DFT results

Task: estimate the HSE result for BaBi2O4 in C2/m.
Answer: computed Eg 3.91 eV